Simulation summary

Compound  Symmetry  Case  Functional  Result
intermetallic Be8CoIrAl2  P-4m2  1 + 1 superlattice  PBEsol  hole mass (harmonic mean over directions) 0.319 m_e; shear modulus (Hill average) 168.8 GPa; Young's modulus (Hill average) 382.6 GPa; median energy of the optical transitions 2.811 eV; Poisson's ratio (Hill average) 0.133; longitudinal speed of sound in a polycrystal 8.318 km/s
Ba2CPNIBr  Cm  1 + 1 superlattice  r2SCAN  hole mass (harmonic mean over directions) 1.954 m_e; median energy of the optical transitions 6.721 eV
AgAlGaS3Br  Pm  2 + 2 superlattice  PBEsol  hole mass (harmonic mean over directions) 0.819 m_e
CdHgMg4S2Te3Se  Cm  2 + 2 superlattice  optB88-vdW  hole mass (harmonic mean over directions) 0.291 m_e